DFT results

r2SCAN+rVV10 run on pristine TiN(100), tris(cyclopentadienyl)lanthanum adsorbed on a full inhibitor layer of aniline (bound by aniline → C6H6N* + ½ H2; 4.5 per nm²), less one molecule per cell,, lateral cell area: 1.78 nm² finished: smallest separation between an La atom of the molecule and an C atom of an inhibitor = 3.46 Å, height of the precursor La atom above the topmost heavy atom of the undisturbed layer = 1.9 Å, net molecular charge in the adsorbed state (Bader partitioning) = -0.03 e